Simulation summary

Q: What does r2SCAN+rVV10 give for NiGe (001) (Pnma) covered by Mo2C (010) (Pbcn)?
A: The separation work is 3.35 J/m², the minimum interfacial distance is 1.96 angstrom and the Φ(Mo2C) − Φ(NiGe) is -0.318 eV.